GaLi$_{3}$ in No. 225 by BEEF-vdW → N(E) within ~0.2 eV of E$_{F}$ 0.398 states/eV per atom, ⟨v$_{F}$⟩ 8.079 10⁵ m/s